a-Ge0.46Te0.05Se0.49 by r²SCAN+rVV10 (remark: a learned potential made the glass) → harmonic heat capacity (100 K) 0.224 J/(g K), harmonic heat capacity (150 K) 0.266 J/(g K), harmonic heat capacity (200 K) 0.286 J/(g K), harmonic heat capacity (250 K) 0.297 J/(g K), harmonic heat capacity (300 K) 0.303 J/(g K), harmonic heat capacity (400 K) 0.309 J/(g K)
a-La0.82Zr0.18O1.59 by r²SCAN+rVV10 (remark: a learned potential made the glass) → harmonic heat capacity (100 K) 0.176 J/(g K), harmonic heat capacity (150 K) 0.249 J/(g K), harmonic heat capacity (200 K) 0.297 J/(g K), harmonic heat capacity (250 K) 0.329 J/(g K), harmonic heat capacity (300 K) 0.350 J/(g K), harmonic heat capacity (400 K) 0.375 J/(g K)
a-Si0.75La0.11Ba0.08K0.06O1.775 by r²SCAN+rVV10 (remark: a learned potential made the glass) → harmonic heat capacity (100 K) 0.235 J/(g K), harmonic heat capacity (150 K) 0.344 J/(g K), harmonic heat capacity (200 K) 0.432 J/(g K), harmonic heat capacity (250 K) 0.505 J/(g K), harmonic heat capacity (300 K) 0.565 J/(g K), harmonic heat capacity (400 K) 0.655 J/(g K)
a-B0.26C0.48N0.26 (3.254 g/cm3) by r²SCAN+rVV10 (remark: a learned potential made the glass; the glass is under strong stress) → harmonic heat capacity (100 K) 0.0676 J/(g K), harmonic heat capacity (150 K) 0.189 J/(g K), harmonic heat capacity (200 K) 0.350 J/(g K), harmonic heat capacity (250 K) 0.526 J/(g K), harmonic heat capacity (300 K) 0.700 J/(g K), harmonic heat capacity (400 K) 1.01 J/(g K)
amorphous Sn52Zn48 oxide by r²SCAN+rVV10 (remark: a learned potential made the glass) → harmonic heat capacity (500 K) 0.483 J/(g K), harmonic heat capacity (600 K) 0.497 J/(g K)
a-La0.41Al0.28Hf0.17Si0.14O1.655 by r²SCAN+rVV10 (remark: a learned potential made the glass) → harmonic heat capacity (100 K) 0.169 J/(g K), harmonic heat capacity (150 K) 0.247 J/(g K), harmonic heat capacity (200 K) 0.308 J/(g K), harmonic heat capacity (250 K) 0.354 J/(g K), harmonic heat capacity (300 K) 0.389 J/(g K), harmonic heat capacity (400 K) 0.436 J/(g K)
a-Hf0.93Al0.07O1.965 by r²SCAN+rVV10 (remark: a learned potential made the glass) → harmonic heat capacity (100 K) 0.116 J/(g K), harmonic heat capacity (150 K) 0.173 J/(g K), harmonic heat capacity (200 K) 0.219 J/(g K), harmonic heat capacity (250 K) 0.253 J/(g K), harmonic heat capacity (300 K) 0.279 J/(g K), harmonic heat capacity (400 K) 0.311 J/(g K)
a-Na2O–SiO2 (20 mol% Na2O, 80 mol% SiO2) by r²SCAN+rVV10 (remark: a learned potential made the glass) → harmonic heat capacity (500 K) 1.01 J/(g K), harmonic heat capacity (600 K) 1.06 J/(g K)
amorphous Ge15Se75Te10 by r²SCAN+rVV10 (remark: a learned potential made the glass) → harmonic heat capacity (100 K) 0.214 J/(g K), harmonic heat capacity (150 K) 0.252 J/(g K), harmonic heat capacity (200 K) 0.270 J/(g K), harmonic heat capacity (250 K) 0.280 J/(g K), harmonic heat capacity (300 K) 0.286 J/(g K), harmonic heat capacity (400 K) 0.292 J/(g K)
amorphous SiO2–CaO–Al2O3 (77.2 mol% SiO2, 16.9 mol% CaO, 5.8 mol% Al2O3) by r²SCAN+rVV10 (remark: a learned potential made the glass) → harmonic heat capacity (100 K) 0.274 J/(g K), harmonic heat capacity (150 K) 0.425 J/(g K), harmonic heat capacity (200 K) 0.549 J/(g K), harmonic heat capacity (250 K) 0.652 J/(g K), harmonic heat capacity (300 K) 0.737 J/(g K), harmonic heat capacity (400 K) 0.865 J/(g K)
a-As0.38Se0.62 by r²SCAN+rVV10 (remark: a learned potential made the glass) → harmonic heat capacity (100 K) 0.226 J/(g K), harmonic heat capacity (150 K) 0.269 J/(g K), harmonic heat capacity (200 K) 0.289 J/(g K), harmonic heat capacity (250 K) 0.300 J/(g K), harmonic heat capacity (300 K) 0.306 J/(g K), harmonic heat capacity (400 K) 0.313 J/(g K)
Co0.59Ta0.11B0.3 metallic glass by DFT (r2SCAN) (remark: a learned potential made the glass) → harmonic heat capacity (500 K) 0.400 J/(g K), harmonic heat capacity (600 K) 0.408 J/(g K)